{"compound": "interstitial H in a-InGaZnO4 at a reduced density of 5.24 g/cm³", "system": "structure 5, 168 atoms per cell", "method": "DD-PBE0", "remark": "a learned potential made the glass; the activation energy is too high, to judge by measurements", "macroscopic migration barrier, highest saddle on the easiest long-range path minus deepest-site energy, q = +1 [eV]": 1.37}